Computed values

GGA-PBEsol run on Au₂Pb [I4₁/amd], -0.8% biaxial strain in the (001) plane finished: lattice constant a = 5.574 Å, lattice constant c = 8.039 Å
DFT-LDA run on TaWN₂ [P3m1], (112̄0) facet, 9.0 Å slab finished: mean nearest-neighbor separation = 1.990 Å, height difference between the highest and lowest nuclei in the film = 7.968 Å, shortest nearest-neighbor distance = 1.895 Å
GGA-PBEsol run on niobium phosphide (NbP) [I4₁md], (110) facet, 8.2 Å slab finished: work function Φ = 4.0 eV
SCAN run on NbMoSe₄, substitutional Ga impurity at the Nb site in a sheet, 25% Ga doping finished: work function Φ = 5.6 eV